{"compound": "MnN2Br2", "space_group": "C2/m, #12", "method": "r2SCAN+rVV10", "manganese 3d occupation number per atom": 5.3, "centre of gravity of the occupied Mn 3d states with respect to the top of the valence band [eV]": -2.33, "nitrogen 2p occupation number per atom": 3.0, "centre of gravity of the occupied N 2p states with respect to the top of the valence band [eV]": -5.48, "bromine 4p occupation number per atom": 5.5, "centre of gravity of the occupied Br 4p states with respect to the top of the valence band [eV]": -2.57}
{"compound": "La3Zn2Ga3", "space_group": "Cmcm, #63", "method": "r²SCAN", "gallium 4s occupation number per atom": 1.2, "centroid of the occupied Ga 4s PDOS (EF = 0) [eV]": -6.21, "gallium 4p occupation number per atom": 2.5, "centroid of the occupied Ga 4p PDOS (EF = 0) [eV]": -1.85}
{"compound": "Sr3Sc4O9", "space_group": "R3, #146", "method": "r²SCAN", "scandium 3d occupation number per atom": 1.3, "centre of gravity of the occupied Sc 3d states with respect to the top of the valence band [eV]": -2.09, "oxygen 2p occupation number per atom": 5.1, "centre of gravity of the occupied O 2p states with respect to the top of the valence band [eV]": -1.52}
{"compound": "C2H14F2Fe2N2O10S2", "space_group": "P-1, #2", "method": "r2SCAN+U+rVV10", "nitrogen 2p occupation number per atom": 3.7, "centre of gravity of the occupied N 2p states with respect to the top of the valence band [eV]": -8.77, "hydrogen 1s occupation number per atom": 0.5, "centre of gravity of the occupied H 1s states with respect to the top of the valence band [eV]": -7.93, "iron 3d occupation number per atom": 6.2, "centre of gravity of the occupied Fe 3d states with respect to the top of the valence band [eV]": -3.14}
{"compound": "C16H32In2N4", "space_group": "P-1, #2", "method": "r2SCAN+rVV10", "nitrogen 2p occupation number per atom": 3.1, "centre of gravity of the occupied N 2p states with respect to the top of the valence band [eV]": -5.82, "hydrogen 1s occupation number per atom": 0.7, "centre of gravity of the occupied H 1s states with respect to the top of the valence band [eV]": -3.90, "indium 5s occupation number per atom": 1.0, "centre of gravity of the occupied In 5s states with respect to the top of the valence band [eV]": -4.65}
{"compound": "GeTa2O6", "space_group": "Cc", "method": "r²SCAN", "oxygen 2p occupation number per atom": 4.9, "centre of gravity of the occupied O 2p states with respect to the top of the valence band [eV]": -3.68}
{"compound": "C7H12AgBrN2O7S", "space_group": "P-1, #2", "method": "r2SCAN+rVV10", "nitrogen 2p occupation number per atom": 4.3, "centre of gravity of the occupied N 2p states with respect to the top of the valence band [eV]": -6.90, "hydrogen 1s occupation number per atom": 0.5, "centre of gravity of the occupied H 1s states with respect to the top of the valence band [eV]": -7.53, "sulfur 3p occupation number per atom": 1.4, "centre of gravity of the occupied S 3p states with respect to the top of the valence band [eV]": -7.31}
{"compound": "Ti5MnRu4", "space_group": "P4/mmm, #123", "method": "r²SCAN", "titanium 3d occupation number per atom": 2.8, "centroid of the occupied Ti 3d PDOS (EF = 0) [eV]": -2.43, "manganese 3d occupation number per atom": 5.9, "centroid of the occupied Mn 3d PDOS (EF = 0) [eV]": -1.78, "ruthenium 4d occupation number per atom": 7.4, "centroid of the occupied Ru 4d PDOS (EF = 0) [eV]": -2.91}
{"compound": "KRa4F10", "space_group": "I4/m, #87", "method": "r²SCAN", "potassium 3p occupation number per atom": 6.0, "centroid of the occupied K 3p PDOS (EF = 0) [eV]": -9.24, "fluorine 2p occupation number per atom": 5.8, "centroid of the occupied F 2p PDOS (EF = 0) [eV]": -0.70}
{"compound": "Ag4Zn4Al", "space_group": "I4/mmm, #139", "method": "r²SCAN", "silver 4d occupation number per atom": 9.8, "centroid of the occupied Ag 4d PDOS (EF = 0) [eV]": -5.65, "zinc 3d occupation number per atom": 10, "centroid of the occupied Zn 3d PDOS (EF = 0) [eV]": -7.94, "aluminum 3p occupation number per atom": 3.0, "centroid of the occupied Al 3p PDOS (EF = 0) [eV]": -3.92}
{"compound": "LaCo3Sn2", "space_group": "P63/mmc, #194", "method": "r²SCAN", "lanthanum 5d occupation number per atom": 2.3, "centroid of the occupied La 5d PDOS (EF = 0) [eV]": -2.24, "lanthanum 4f occupation number per atom": 0.2, "centroid of the occupied La 4f PDOS (EF = 0) [eV]": -1.47, "cobalt 3d occupation number per atom": 7.8, "centroid of the occupied Co 3d PDOS (EF = 0) [eV]": -2.58}
{"compound": "K4Sr2TiAs4", "space_group": "Cc", "method": "r2SCAN+rVV10", "arsenic 4p occupation number per atom": 4.6, "centre of gravity of the occupied As 4p states with respect to the top of the valence band [eV]": -0.98}
{"compound": "Rh3Sb2Te2", "space_group": "P21/c, #14", "method": "r²SCAN", "rhodium 4d occupation number per atom": 8.4, "centroid of the occupied Rh 4d PDOS (EF = 0) [eV]": -2.86, "antimony 5s occupation number per atom": 1.7, "centroid of the occupied Sb 5s PDOS (EF = 0) [eV]": -9.94, "antimony 5p occupation number per atom": 3.1, "centroid of the occupied Sb 5p PDOS (EF = 0) [eV]": -3.69}
{"compound": "Rh2InSi", "space_group": "P4/mmm, #123", "method": "r²SCAN", "rhodium 4d occupation number per atom": 8.4, "centroid of the occupied Rh 4d PDOS (EF = 0) [eV]": -3.27, "indium 5s occupation number per atom": 0.9, "centroid of the occupied In 5s PDOS (EF = 0) [eV]": -7.30, "indium 5p occupation number per atom": 2.1, "centroid of the occupied In 5p PDOS (EF = 0) [eV]": -4.46}
{"compound": "V5Ge3C", "space_group": "P63/mcm", "method": "r²SCAN", "vanadium 3d occupation number per atom": 4.0, "centroid of the occupied V 3d PDOS (EF = 0) [eV]": -2.29, "germanium 4s occupation number per atom": 1.4, "centroid of the occupied Ge 4s PDOS (EF = 0) [eV]": -9.72, "germanium 4p occupation number per atom": 3.1, "centroid of the occupied Ge 4p PDOS (EF = 0) [eV]": -3.92}
{"compound": "CaScPt2Ga2", "space_group": "P-3m1, #164", "method": "r²SCAN", "gallium 4p occupation number per atom": 2.5, "centroid of the occupied Ga 4p PDOS (EF = 0) [eV]": -2.75}
{"compound": "Zr4RhAg", "space_group": "Cmmm, #65", "method": "r²SCAN", "zirconium 4d occupation number per atom": 3.1, "centroid of the occupied Zr 4d PDOS (EF = 0) [eV]": -1.64, "rhodium 4d occupation number per atom": 8.3, "centroid of the occupied Rh 4d PDOS (EF = 0) [eV]": -2.83, "silver 4d occupation number per atom": 9.7, "centroid of the occupied Ag 4d PDOS (EF = 0) [eV]": -5.75}
{"compound": "CoSb2O4", "space_group": "P42/m", "method": "r2SCAN+U", "cobalt 3d occupation number per atom": 7.2, "centre of gravity of the occupied Co 3d states with respect to the top of the valence band [eV]": -2.42, "antimony 5s occupation number per atom": 1.5, "centre of gravity of the occupied Sb 5s states with respect to the top of the valence band [eV]": -6.60, "antimony 5p occupation number per atom": 1.6, "centre of gravity of the occupied Sb 5p states with respect to the top of the valence band [eV]": -3.88}
{"compound": "Cs5Au2HCl", "space_group": "Cmcm, #63", "method": "r2SCAN+rVV10", "chlorine 3p occupation number per atom": 5.8, "centroid of the occupied Cl 3p PDOS (EF = 0) [eV]": -5.31}
{"compound": "Y5Pd2As", "space_group": "I4/mcm, #140", "method": "r²SCAN", "arsenic 4p occupation number per atom": 3.9, "centroid of the occupied As 4p PDOS (EF = 0) [eV]": -3.28}
{"compound": "PbVOF5", "space_group": "Pbcm, #57", "method": "r²SCAN", "oxygen 2p occupation number per atom": 4.4, "centre of gravity of the occupied O 2p states with respect to the top of the valence band [eV]": -2.22, "fluorine 2p occupation number per atom": 5.5, "centre of gravity of the occupied F 2p states with respect to the top of the valence band [eV]": -3.03}
{"compound": "C6H16Ag2Br4N2", "space_group": "P21/c, #14", "method": "r2SCAN+rVV10", "silver 4d occupation number per atom": 9.9, "centre of gravity of the occupied Ag 4d states with respect to the top of the valence band [eV]": -2.21, "carbon 2p occupation number per atom": 2.9, "centre of gravity of the occupied C 2p states with respect to the top of the valence band [eV]": -5.66, "nitrogen 2p occupation number per atom": 3.5, "centre of gravity of the occupied N 2p states with respect to the top of the valence band [eV]": -8.34}
{"compound": "C13H12N2O", "space_group": "P-1, #2", "method": "r2SCAN+rVV10", "nitrogen 2p occupation number per atom": 3.7, "centre of gravity of the occupied N 2p states with respect to the top of the valence band [eV]": -4.51}
{"compound": "La2PdPt3P4", "space_group": "P-4m2, #115", "method": "r²SCAN", "lanthanum 5d occupation number per atom": 2.2, "centroid of the occupied La 5d PDOS (EF = 0) [eV]": -3.37, "lanthanum 4f occupation number per atom": 0.2, "centroid of the occupied La 4f PDOS (EF = 0) [eV]": -2.25, "palladium 4d occupation number per atom": 9.2, "centroid of the occupied Pd 4d PDOS (EF = 0) [eV]": -3.45}